| Formula | Space group | System | Method | Result |
|---|---|---|---|---|
| tetragonal Na$_2$CuSbS$_4$ | No. 121 | - | r²SCAN | crystal density 3.068 g/cm3; ⟨d$_{NN}$⟩ 2.433 angstrom; a-axis length 5.470 angstrom; c lattice constant 13.01 angstrom; mean Na-site bond distance (CN = 4) 2.719 angstrom |
| orthorhombic Sb$_4$GaP$_4$As | No. 44 | - | r²SCAN | crystal density 4.714 g/cm3; ⟨d$_{NN}$⟩ 2.568 angstrom; a-axis length 3.846 angstrom; lattice constant b 3.866 angstrom; c lattice constant 35.80 angstrom; mean Sb-site bond distance (CN = 4) 2.706 angstrom |
| hexagonal NbNi$_2$ | No. 191 | - | r²SCAN | crystal density 9.069 g/cm3; ⟨d$_{NN}$⟩ 2.458 angstrom; a-axis length 4.134 angstrom; c lattice constant 2.601 angstrom; mean Nb-site bond distance (CN = 14) 2.702 angstrom |
| cubic TiCu$_7$ | No. 225 | - | r²SCAN | crystal density 8.376 g/cm3; ⟨d$_{NN}$⟩ 2.585 angstrom; a-axis length 7.311 angstrom; mean Cu-site bond distance (CN = 12) 2.585 angstrom |
| orthorhombic ordered Ti$_{0.5}$Hf$_{0.5}$WN$_2$ | No. 25 | - | r²SCAN | crystal density 12.92 g/cm3; ⟨d$_{NN}$⟩ 2.177 angstrom; a-axis length 2.839 angstrom; lattice constant b 2.925 angstrom; c lattice constant 10.06 angstrom; mean Hf-site bond distance (CN = 6) 2.239 angstrom |
| Sr4N2HI | R-3m | - | r²SCAN | crystal density 4.498 g/cm3; ⟨d$_{NN}$⟩ 2.759 angstrom; a-axis length 3.922 angstrom; c lattice constant 42.11 angstrom; first-shell ⟨d⟩ at the Sr site 2.708 angstrom |
| rhombohedral Pb$_3$Hg$_2$S$_3$Te$_2$ | No. 160 | - | HSE06 | crystal density 8.432 g/cm3; ⟨d$_{NN}$⟩ 2.940 angstrom; a-axis length 4.264 angstrom; c lattice constant 51.56 angstrom; mean Hg-site bond distance (CN = 6) 2.931 angstrom |
| cubic Ba$_2$AuSb | No. 225 | biaxially strained by +3% in the (001) plane | r²SCAN | crystal density 6.668 g/cm3; ⟨d$_{NN}$⟩ 3.635 angstrom; minimum distance from Ba to its nearest neighbors 3.635 angstrom; distance from Ba to its farthest first-shell neighbor 3.635 angstrom; (001) out-of-plane strain -1.334 % |
| Al4NAs2Sb | I-4 | - | r²SCAN | crystal density 4.045 g/cm3; ⟨d$_{NN}$⟩ 2.172 angstrom; a-axis length 5.482 angstrom; c lattice constant 10.75 angstrom; first-shell ⟨d⟩ at the Al site 1.962 angstrom |
| trigonal Ge$_3$S$_2$Se$_3$Te | No. 156 | - | rVV10 | crystal density 5.081 g/cm3; ⟨d$_{NN}$⟩ 2.616 angstrom; a-axis length 3.618 angstrom; c lattice constant 18.64 angstrom; mean Ge-site bond distance (CN = 6) 2.657 angstrom |
| In2SSe2 | R-3m | - | HSE06+D3 | crystal density 5.658 g/cm3; ⟨d$_{NN}$⟩ 2.665 angstrom; a-axis length 3.901 angstrom; c lattice constant 28.03 angstrom; mean In-site bond distance (CN = 6) 2.737 angstrom |
| tetragonal ordered In$_2$SnTe$_{0.5}$S$_{0.5}$ | No. 82 | - | r²SCAN | crystal density 5.267 g/cm3; ⟨d$_{NN}$⟩ 2.741 angstrom; a-axis length 6.429 angstrom; c lattice constant 13.06 angstrom; mean In-site bond distance (CN = 4) 2.802 angstrom |
| hexagonal La$_2$PtZnSi$_2$ | No. 187 | - | r²SCAN | crystal density 7.271 g/cm3; ⟨d$_{NN}$⟩ 2.701 angstrom; a-axis length 4.247 angstrom; c lattice constant 8.691 angstrom; mean Pt-site bond distance (CN = 3) 2.452 angstrom |
| cubic ordered Sc$_{0.75}$Al$_{0.25}$N | No. 221 | biaxially strained by +3% in the (001) plane | HSE06 | crystal density 4.043 g/cm3; ⟨d$_{NN}$⟩ 2.168 angstrom; minimum distance from N to its nearest neighbors 2.168 angstrom; distance from N to its farthest first-shell neighbor 2.271 angstrom; (001) out-of-plane strain -1.688 % |
| monoclinic BiSbSe$_2$Te | No. 8 | - | r2SCAN+D3(BJ) | crystal density 6.841 g/cm3; ⟨d$_{NN}$⟩ 2.908 angstrom; a-axis length 20.01 angstrom; lattice constant b 4.165 angstrom; c lattice constant 7.230 angstrom; β (conventional cell) 96.87 ° |
| tetragonal ordered Na$_{1.5}$Li$_{0.5}$Te | No. 115 | - | HSE06 | crystal density 3.040 g/cm3; ⟨d$_{NN}$⟩ 3.069 angstrom; a-axis length 5.037 angstrom; c lattice constant 7.129 angstrom; mean Te-site bond distance (CN = 8) 3.086 angstrom |